Computed values

* amorphous InGaZnO4 film surface with an areal OH density of 6.9/nm², HfCl4 adsorbed on a full inhibitor layer of aniline (bound by aniline + OH* → C6H6N* + H2O; 4.3 per nm²), less one molecule per cell,, A = 1.16 nm² per cell: rev-vdW-DF2//r²SCAN+rVV10 (remark: not checked against measurements; includes a rearrangement of the surface; one patch of a glass that a learned potential made; the slab has a lower form) energy change on adsorption of the intact molecule (negative if bound) -1.04 eV
* atomic F adsorbed on dried amorphous SiO2, with strained, exposed Si and 1.4 free OH per nm², θ = 0.69 nm⁻²: r²SCAN+rVV10 (remark: one small patch, and a learned potential made the glass; the surface is metastable, as it has a lower form) net atoms-in-molecules (Bader) charge on the adsorbate -0.86 e, ΔE_vac on adsorption 0.23 eV, absolute Hirshfeld spin moment of the adsorbate 0.00 Bohr magnetons